formula	symmetry	system	theory	remark	result
Cd1 In1 Na1 Sb2	P2/m, No. 10	-	r2SCAN+rVV10	-	formation energy -0.30 eV per atom
As5 Cr3 Eu1 Ti1	P3m1, No. 156	-	r2SCAN	-	density 6.49 g/cm³; energy above competing phases 6 meV/atom; cohesive energy 3.90 eV/atom; states at Fermi level 0.33 per eV per atom
NaGaH4 (sodium gallium hydride)	P21/c, No. 14	-	r2SCANh	the crystal is unstable	mean energy to give off all its H2 -0.13 eV per molecule
Mn6InSb	P-6m2	-	r2SCAN	-	shear modulus 40 GPa; Young's modulus 100 GPa
L10 iron palladium	-	(201) face	r2SCAN	-	work function 4.33 eV
Be2 S3 Zn1	P21, No. 4	-	r2SCAN+rVV10	-	calculated band gap 4.08 eV
Mn6 Pb1 Sn1	P-6m2, No. 187	-	r2SCAN	-	largest atomic moment 3.99 μB; magnetisation 0.68 T; size of the spin polarisation at Fermi level 11 %; lead of parallel spins over the best other order -35 meV per magnetic atom
VCrCo2Si2	Pmn21	-	r2SCAN	-	net magnetic moment 0.00 μB per atom
Ru3 Si1	P21/m, No. 11	-	r2SCAN	-	density 10.54 g/cm³; energy above competing phases 42 meV/atom; cohesive energy 6.18 eV/atom; states at Fermi level 0.53 per eV per atom
Ba1 Ge2 P2	P42mc, No. 105	-	the RPA on formation and cohesion (on r2SCAN's orbitals)	-	cohesive energy by the RPA 3.85 eV per atom; formation energy by the RPA -0.61 eV per atom
Al1 Fe1 In2 O6	Ibca, No. 73	-	r2SCAN+U	-	calculated least direct gap 2.59 eV
Mn2Sc2S5	R3m	-	r2SCAN+rVV10	-	calculated band gap 1.01 eV
Bi5 In2 Ni3	P2/m, No. 10	-	r2SCAN+rVV10	-	calculated band gap 0.00 eV
TiMn2Rh	P4/nmm	-	r2SCAN	-	density 7.31 g/cm³; energy above competing phases 83 meV/atom; cohesive energy 4.52 eV/atom; states at Fermi level 0.56 per eV per atom
Ca1 Ni1 O4 Sc1	Pnma, No. 62	-	r2SCAN+U	-	volume 13.2 Å³ per atom
Rb6 Te14 Ti7	P-3, No. 147	-	r2SCAN	-	density 4.96 g/cm³; energy above competing phases 44 meV/atom; cohesive energy 3.56 eV/atom